According to RPBE//rev-vdW-DF2, the reaction RhCp(CO)2* + O* → Rh(cyclo[CCHCHCHCH])(CO)2* + OH* on Rh(111) precovered with 5.1 O per nm² (1.57 nm² cell) has an activation barrier with respect to the separately adsorbed reactants of 2.05 eV.

According to RPBE//rev-vdW-DF2, the CH3NC(CH3)O* + O* → CH3NC(CH2)O* + OH* step on the (10-11) surface of Ru (remark: the barrier may be too low, as DFT didn't follow the whole path) has an activation barrier with respect to the separately adsorbed reactants of 1.30 eV.

At the rev-vdW-DF2 level, the reaction MoH2Cp2* + H* → MoHCp2* + H2* on Mo(110) precovered with 4.6 H per nm² (1.75 nm² cell) (remark: this method missed its lab check on clean surfaces' barriers; only an estimate, as no saddle converged) shows an activation barrier with respect to the separately adsorbed reactants of 2.34 eV.

At the RPBE//rev-vdW-DF2 level, the H-transfer step CH3CH2OH(ad) + hfac(ad) → CH3CH2O(ad) + hfacH(ad) on the (111) facet of Cu (Hhfac: hexafluoroacetylacetone (enol), hfac: hexafluoroacetylacetonate) (remark: a lower minimum lies just before the saddle) shows an activation barrier with respect to the separately adsorbed reactants of 1.06 eV.

According to r2SCAN+rVV10//rev-vdW-DF2, the reaction Me-amd* + N2H4* → HMe-amd* + NH2NH* on Ir(111) (HMe-amd: N,N'-dimethylacetamidine, Me-amd: N,N'-dimethylacetamidinate) (remark: the same calculation in rev-vdW-DF2 missed its lab check; the barrier may be too low, as DFT didn't follow the whole path) has an activation barrier with respect to the separately adsorbed reactants of 0.70 eV.

At the r2SCAN+rVV10//rev-vdW-DF2 level, the reaction Si3H8* + Cl* → SiH3SiH2SiH2* + HCl* on the Ni/Si-terminated NiSi(111) surface (remark: the same calculation in rev-vdW-DF2 missed its lab check) shows an activation barrier with respect to the separately adsorbed reactants of 1.30 eV.

At the RPBE//rev-vdW-DF2 level, the reaction Si2H6* + Br* → SiH3SiH2* + HBr* on Si-terminated C54-TiSi2(111) precovered with 8.8 Br per nm² (1.36 nm² cell) (remark: the surface itself rearranges; the layer has a lower arrangement that the search missed; the barrier may be too high, as the path starts above the reactants' lowest state; the layer rearranges into a lower form than its reference; the search may have missed a lower arrangement of the layer; may include a further rebuilding of the surface; the layer is metastable) shows an activation barrier with respect to the separately adsorbed reactants of 2.53 eV.